low-density a-InGaZnO4 model with ρ = 4.75 g·cm⁻³, O atom (neighbours In at 2.05 Å (which has 3 O), In at 2.05 Å (5 O), In at 2.08 Å (4 O); 4.12 Å from the defect) at an O vacancy holding one H (charge 0; as H on metal; the missing O was bonded to 2 In and 1 Zn; nearest metals In at 2.1 Å, Zn at 2.5 Å, In at 2.5 Å, Zn at 2.6 Å and Zn at 3.7 Å) by LAK on r2SCAN geometries (remark: not checked against measurements; a learned potential made the glass; this form is never the stable one in HSE06) -> isotropic ¹⁷O hyperfine constant a_iso -58.5 MHz, ¹⁷O HFC tensor principal value of least magnitude -46.4 MHz, principal ¹⁷O HFCC (middle in magnitude) -46.6 MHz, largest-magnitude principal value of the ¹⁷O hyperfine tensor -82.6 MHz
amorphous multicomponent oxide with In, Ga and Zn cations in a mole ratio of 1:3:6, O atom (neighbours Ga at 1.87 Å (which has 3 O), Zn at 1.88 Å (3 O), Zn at 2.10 Å (4 O), Zn at 2.23 Å (4 O); 4.03 Å from the defect) at an O vacancy holding one H (charge 0; as H on metal; the missing O was bonded to 2 Ga and 2 Zn; nearest metals Zn at 2.0 Å, Zn at 2.1 Å, Ga at 2.1 Å, Ga at 2.3 Å and Zn at 3.1 Å) by LAK on r2SCAN geometries (remark: not checked against measurements; a learned potential made the glass; this form is never the stable one in HSE06) -> isotropic ¹⁷O hyperfine constant a_iso -40.2 MHz, ¹⁷O HFC tensor principal value of least magnitude -27.6 MHz, principal ¹⁷O HFCC (middle in magnitude) -27.9 MHz, largest-magnitude principal value of the ¹⁷O hyperfine tensor -65.2 MHz
amorphous ternary oxide containing gallium and zinc in a mole ratio of 2 to 1, O atom (neighbours Ga at 1.86 Å (which has 4 O), Ga at 1.89 Å (3 O), Zn at 1.98 Å (4 O); 3.79 Å from the defect) at an O vacancy holding one H (charge 0; as H on metal; the missing O was bonded to 2 Ga and 1 Zn; nearest metals Ga at 1.8 Å, Ga at 1.9 Å, Zn at 3.3 Å, Ga at 3.3 Å and Ga at 3.3 Å) by LAK on r2SCAN geometries (remark: not checked against measurements; a learned potential made the glass; the structure isn't a minimum in HSE06; it may ionize in a larger cell; this form is never the stable one in HSE06) -> isotropic ¹⁷O hyperfine constant a_iso -95.0 MHz, ¹⁷O HFC tensor principal value of least magnitude -84.0 MHz, principal ¹⁷O HFCC (middle in magnitude) -84.0 MHz, largest-magnitude principal value of the ¹⁷O hyperfine tensor -116 MHz
amorphous ternary oxide containing gallium and zinc in a mole ratio of 5 to 1, O atom (neighbours Ga at 1.83 Å (which has 4 O), Ga at 1.94 Å (4 O), Ga at 2.09 Å (5 O); 3.92 Å from the defect) at an O vacancy (charge +1; the missing O was bonded to 4 Ga; nearest metals Ga at 1.8 Å, Ga at 2.0 Å, Ga at 2.2 Å, Ga at 2.4 Å and Ga at 3.0 Å) by DFT (r2SCAN) (remark: not checked against measurements; a learned potential made the glass; this form is never the stable one in HSE06) -> isotropic ¹⁷O hyperfine constant a_iso -116 MHz, ¹⁷O HFC tensor principal value of least magnitude -105 MHz, principal ¹⁷O HFCC (middle in magnitude) -106 MHz, largest-magnitude principal value of the ¹⁷O hyperfine tensor -135 MHz
amorphous In-Ga-Zn oxide (In:Ga:Zn = 4:1:1), O atom (neighbours Ga at 1.81 Å (which has 3 O), In at 2.12 Å (6 O), In at 2.25 Å (5 O); 3.59 Å from the defect) at an O vacancy (charge +1; the missing O was bonded to 2 In, 1 Ga and 1 Zn; nearest metals Zn at 1.9 Å, Ga at 2.0 Å, In at 2.5 Å, In at 2.7 Å and Ga at 3.2 Å) by HSE06 on r2SCAN geometries (remark: not checked against measurements; a learned potential made the glass; the structure isn't a minimum in HSE06; this form is never the stable one in HSE06) -> isotropic ¹⁷O hyperfine constant a_iso -27.8 MHz, ¹⁷O HFC tensor principal value of least magnitude -12.5 MHz, principal ¹⁷O HFCC (middle in magnitude) -13.3 MHz, largest-magnitude principal value of the ¹⁷O hyperfine tensor -57.5 MHz
amorphous ternary oxide containing indium and gallium in a mole ratio of 3 to 1, O atom (neighbours Ga at 1.78 Å (which has 3 O), In at 2.07 Å (6 O), In at 2.22 Å (6 O); H at 2.26 Å; 1.92 Å from the defect) at an O vacancy with one H 3.9 Å away (charge 0; as H on metal; the missing O was bonded to 1 In and 2 Ga; the metals nearest to the vacant site are Ga at 1.4 Å, In at 2.2 Å, In at 2.5 Å, In at 2.6 Å and In at 3.6 Å) by HSE06 on r2SCAN geometries (remark: not checked against measurements; a learned potential made the glass; this form is never the stable one in HSE06) -> isotropic ¹⁷O hyperfine constant a_iso -28.5 MHz, ¹⁷O HFC tensor principal value of least magnitude -9.4 MHz, principal ¹⁷O HFCC (middle in magnitude) -10.8 MHz, largest-magnitude principal value of the ¹⁷O hyperfine tensor -65.4 MHz